Task: estimate the PBEsol (partly with r2SCAN force constants) + T-matrix result for a P_{B} center in cubic BAs (neutral) (remark: not checked against measurements; rough, as its electronic state depends on the k-points; the force constants are rough).
Answer: resonant phonon-scattering frequency 2.3 THz